First-principles data

Calculations on thermal ALD of PtSi on Si-terminated PtSi(011) (axes b < a < c) from Pt(CH3)3Cp, then Si2Cl6, then H2 (doses: 10 Pa for 2 s then 100 Pa for 10 s then 100 Pa for 10 s, with 5 s purges) with a mean-field microkinetic model on r2SCAN+rVV10//rev-vdW-DF2 (worse than guessing on published processes) (remark: this model missed its lab check; the model has no sink for the precursor's carbon, so any that stays limits growth; saturation is unsure, as dense layers rebuild the surface; no growth of PtSi, with solid C favoured; that may be false, as this functional puts deposition too far uphill) yield a net Pt loading per cycle at T = 200 °C of 0.00 atoms/nm², a net Si loading per cycle at T = 200 °C of 0.00 atoms/nm², a net Pt loading per cycle at T = 300 °C of 0.00 atoms/nm² and a net Si loading per cycle at T = 300 °C of 0.00 atoms/nm².
Calculations on Si(OEt)4 adsorbed on bare amorphous InGaZnO4 (coverage 0.86 per nm², intact) with HSE06-D3//r2SCAN+rVV10 (remark: not checked against measurements; one small patch, and a learned potential made the glass; at best metastable, as a reacted form is lower in r2SCAN+rVV10) yield a ΔE_ads (negative means binding) of -2.45 eV.